DFT results

Compound	Case	Functional	Remark	Zr 3d5/2 chemical shift referenced to the substrate's own Zr 3d5/2 line [eV]
bare (-111) surface of monoclinic ZrO2	surface Zr atom (bonded to 6 O, and to F of the adsorbate; 1.1 Å below the adsorbate-free surface's top heavy atom) beside intact adsorbed XeF2, coverage 0.75 per nm²	PBEsol ΔSCF on r²SCAN+rVV10 geometries	its lab check passed, but had no case like this; at best metastable, as a reacted form is lower; less sure for a transition metal in a compound	0.29